Calculated properties

According to r²SCAN with spin–orbit coupling, trigonal Gd$_{2}$GeI$_{2}$ (P-3m1) has an orbital moment of Gd with magnetisation in the [0.13 0.26 1] direction of 0.008 μ_B. At the r2SCAN meta-GGA level, Ti5AuZn4 (Pmmm) shows a total magnetic moment per atom of 0.00 μB per atom. According to r2SCAN meta-GGA, Au-197 Mossbauer data on trigonal nickel gold silicide NiAuSi$_{2}$ (P-3m1) has a quadrupole splitting ΔE$_{Q}$ of Au of -3.28 mm/s, an electric field gradient V$_{zz}$ at Au of -30.9 ×10²¹ V/m² and an Au-site field-gradient asymmetry parameter of 0.00. According to HSE06 hybrid DFT, a Pd-for-Hf substitution (PdHf) in a-O$_{0.6667}$Hf$_{0.3333}$ (averaged over sites) (remark: this method failed its lab check; a learned potential made the glass) has an ε(-4/-2) − E$_{v}$ of 3.64 eV and an E$_{c}$ − ε(-4/-2) of 1.98 eV. At the r²SCAN with spin–orbit coupling level, CrRh4Pt (Pmmm) shows a m$_{orb}$(Cr) for M ∥ b of 0.013 μ_B and an orbital magnetic moment of chromium with spins along the a axis of 0.018 μ_B. At the r2SCAN meta-GGA level, ZrAuSb2 (Amm2) shows an electric field gradient V$_{zz}$ at Au of -10.7 ×10²¹ V/m² and an Au-site field-gradient asymmetry parameter of 0.72. According to HSE06 with spin–orbit coupling, conduction electrons in orthorhombic barium cerium oxide BaCeO$_{3}$ (Imma) (remark: The electrons are so heavy that they may hop rather than move in bands, which the calculation assumes) has a peak τ-scaled power factor σS²/τ at 300 K of 16 ×10¹⁰ W/(m K² s), a peak τ-scaled power factor σS²/τ at 600 K of 16 ×10¹⁰ W/(m K² s) and a peak τ-scaled power factor σS²/τ at 900 K of 14 ×10¹⁰ W/(m K² s). At the HSE06 hybrid DFT level, monoclinic BaIn(AsO$_{4}$)$_{2}$ (C2/m) shows a largest absolute integrated magnetization in any O atomic sphere of 0.41 μ_B.